{"compound": "Ge(110):F with one F per top Ge", "system": "etch step (*Ge)(*GeF)2GeF + F(g) → (*GeF)2GeF2 + *Ge• (F• breaking the Ge-Ge back bond), 1.36 nm² surface cell", "method": "r2SCAN+rVV10", "ΔE_ZPE for the reaction, from isolated reactants to product [eV]": 0.04}
{"compound": "hydroxylated m-HfO2(-111) with 2.3 terminal and 2.3 bridging OH groups per nm²", "system": "band of the O-H stretch of hydrogen-bonded OH bonded to two Hf (the lower in wavenumber of 2 such; one mode per cell) at the reacting site after the step O-H* + Si(nPr)Cl3 → O-Si(nPr)Cl2* + HCl, cell area 1.3 nm²", "method": "PBEsol", "remark": "not checked against measurements; the product may have lower forms; rough, from few k-points", "in-plane IR intensity per cell (x + y) [km/mol]": 2400}
{"compound": "bare Co(0001)", "system": "surface Co atom (bonded to 9 Co, and to Cl of the adsorbate; level with the adsorbate-free surface's top heavy atom; one of 3 alike) beside the adsorbed product of the step WCl5 → WCl4* + Cl*, coverage 1.19 per nm²", "method": "PBEsol ΔSCF on r2SCAN+rVV10 geometries", "remark": "its lab check passed, but had no case like this; the program warned about the relaxation's electronic state; the product may have lower forms; about the mean of a spin-split line", "Co 2p3/2 chemical shift referenced to the substrate's own Co 2p3/2 line [eV]": -0.23}
{"compound": "hydroxylated (0001) surface of α-Al2O3 at a bridging OH coverage of 15.3 nm⁻²", "system": "band of the O-H stretch of hydrogen-bonded OH bonded to two Al (the lower in wavenumber of 2 such; one mode per cell) at the reacting site before the step O-H* + O-Hf(OH)3* → (O)2Hf(OH)2* + H2O (earlier: HfCl4 binds at O-H and loses Cl as HCl, then H2O replaces the grafted group's Cl with OH, releasing HCl (three times)), cell area 1.4 nm²", "method": "PBEsol", "remark": "not checked against measurements", "IR intensity per cell with the field normal to the surface [km/mol]": 170}
{"compound": "clean Mo(110)", "system": "C atom (bonded to N and 3 C) of intact adsorbed Ta(NtBu)(NEt2)3, surface coverage 0.65 nm⁻²", "method": "PBEsol ΔSCF on r2SCAN+rVV10 geometries", "remark": "not checked against measurements", "core-level C 1s binding-energy shift (relative to C bonded to N and 3 C in gaseous Ta(NtBu)(NEt2)3, after adding the adsorbate-free surface's work function) [eV]": 0.11}
{"compound": "orthorhombic Ta2Bi2SrO9", "space_group": "Cmc21, no. 36", "system": "tungsten atom occupying a strontium lattice site", "method": "r2SCAN", "Bader charge of the W atom in charge state +4 [e]": 3.07, "Bader charge of the W atom in charge state +3 [e]": 2.75, "Bader charge of the W atom in charge state +2 [e]": 2.34, "Bader charge of the W atom in charge state +1 [e]": 2.09, "Bader charge of the W atom in charge state 0 [e]": 1.76}
{"compound": "SiO2(0001) (α-quartz) with 9.7 geminal silanols/nm², post-modified with 0.7 HF/nm²", "system": "recoil ejection of H2O from the surface, single-trajectory MD, 0.7894 eV outward-normal recoil of the intact H2O, which has no covalent bonds to the surface and its O 0.68 Å below the highest atom, 1.44 nm² cell, 0 K", "method": "r2SCAN molecular dynamics", "remark": "may be off, as the trajectory didn't conserve energy well", "restoring force on the H2O group at t = 17.8 fs [eV/Å]": 0.30, "restoring force on the H2O group at t = 37.3 fs [eV/Å]": 0.33, "restoring force on the H2O group at t = 61.3 fs [eV/Å]": 0.27, "restoring force on the H2O group at t = 88.3 fs [eV/Å]": 0.16}
{"compound": "hexagonal WC", "space_group": "P-6m2, no. 187", "system": "additional atom of tantalum, kick-out configuration on an W site", "method": "r2SCAN", "Ta Bader charge [e]": 1.76, "μ(Ta) [Bohr magnetons]": 0, "trace of the relaxation volume tensor [Å^3]": 22.0, "minimum Ta-C distance [Å]": 2.21, "minimum Ta-W distance [Å]": 2.83}
{"compound": "Cl/GaAs(110) with 13.3 Cl atoms nm⁻² adsorbed on the originally clean surface", "system": "reaction Cl(g) → Cl(surface), 1.35 nm² surface cell", "method": "r2SCAN+rVV10", "remark": "this method missed its lab check on metals; a rebuilt layer, which a real surface needn't reach", "average reaction energy from zero to this coverage [eV]": -2.97}
{"compound": "gas-phase ion-pair formation e⁻ + SnH(NMe2)2 → Sn(NMe2)2⁺ + H⁻ + e⁻", "method": "CCSD(T)//ωB97X-D3(BJ)", "remark": "not checked against measurements", "thermodynamic threshold energy at 0 K [eV]": 7.56}
{"compound": "Rh_1 on Pd(100)", "method": "transition-state theory on r2SCAN+rVV10 with PBEsol's prefactor", "remark": "this method missed its lab check on barriers; the slab's magnetism may be an artefact", "jump rate per path along the easiest diffusion direction at 25 °C [s⁻¹]": 1.3e-05, "jump rate per path along the easiest diffusion direction at 100 °C [s⁻¹]": 0.040, "jump rate per path along the easiest diffusion direction at 250 °C [s⁻¹]": 390, "jump rate per path along the easiest diffusion direction at 400 °C [s⁻¹]": 63000}
{"compound": "alpha-quartz GeO2", "system": "aluminum atom occupying a germanium lattice site neighboring an aluminum atom occupying a germanium lattice site, charge -1, spin 1/2, about C1 symmetry, nucleus: O with 1 Ge at 1.71 Å and 1 Al at 1.73 Å, 2.73 Å from the atom with the most spin", "method": "r2SCAN on HSE06 geometries", "e²qQ/h for ¹⁷O [MHz]": -5.66, "net unpaired spin inside the atomic Voronoi polyhedron [electrons]": 0.074}
{"compound": "pristine Si0.5Ge0.5(100) with buckled dimers in a p(2×2) arrangement", "system": "C atom (bonded to H and 2 O) of intact adsorbed HCOOH, surface coverage 0.82 nm⁻²", "method": "r2SCAN on r2SCAN+rVV10 geometries", "remark": "one random arrangement of the alloy; less sure, as electrons probably drifted into a level that the hole pulls down", "atoms-in-molecules (AIM) charge on C with the core vacancy present and its charge counted [e]": 0.40, "extra electrons in the adsorbate's Bader volumes with the core hole relative to the ground state (overestimate of charge transfer)": 0.87}
{"compound": "rutile (TiO2)", "system": "technetium atom occupying a titanium lattice site, charge +3, atom: O with 1 Tc at 1.80 Å and 2 Ti at 2.14 Å, 1.8 Å from the defect", "method": "r2SCAN ΔSCF", "remark": "such values missed their lab check", "ΔEB(O 1s) relative to the perfect crystal [eV]": 0.76, "initial-state contribution to the O 1s core-level shift relative to the perfect crystal [eV]": 1.22, "final-state contribution to the O 1s core-level shift relative to the perfect crystal [eV]": -0.46}
{"compound": "clean Pt(111)", "system": "reaction BCl3 → BCl2* + Cl* (dissociative adsorption), 1.07 nm² surface cell", "method": "r2SCAN+rVV10", "remark": "its electronic state is in doubt", "q_Bader of the reacting B atom at the TS [e]": 1.67, "q_Bader of the reacting Cl atom at the TS [e]": -0.37}
{"compound": "thermal-mode ALD Ir on Ir(100) (precursor: Ir(CH2CHCH2)3, co-reactant: H2O)", "system": "doses: 10 Pa for 2 s then 100 Pa for 10 s, with 5 s purges", "method": "a mean-field microkinetic model on r2SCAN+rVV10//rev-vdW-DF2 (worse than guessing on published processes)", "remark": "this model missed its lab check; the model has no sink for the precursor's carbon, so any that stays limits growth; self-limited growth", "net per-cycle Ir growth at 200 °C [atoms/nm²]": 1.3, "net per-cycle Ir growth at 300 °C [atoms/nm²]": 1.3, "net per-cycle Ir growth at 400 °C [atoms/nm²]": 1.2}